- Ni₃CoRh₁₂ (space group P4/mmm, #123), Ir dopant on a Rh site (Ir_Rh) (site 1 of 5), 8.33% Ir: optB86b-vdW+SOC (remark: doubtful) net spin magnetisation per cell 7.901 μB
- CsCl-type InPd, Fe dopant on a Pd site (Fe_Pd), 6.25% Fe: HSE12 (remark: doubtful) net spin magnetisation per cell 2.707 μB
- Fr3TeSe (space group P3), neutral Fr vacancy (site 2 of 2), 30-atom cell: r2SCAN (remark: doubtful) net spin magnetisation per cell 0.462 μB, largest atomic spin magnetic moment 0.089 μB
- chalcopyrite GaCuTe₂, Cr dopant on a Ga site (Cr_Ga), 1 in 10: r2SCAN net spin magnetisation per cell 3 μB, largest atomic spin magnetic moment 3.665 μB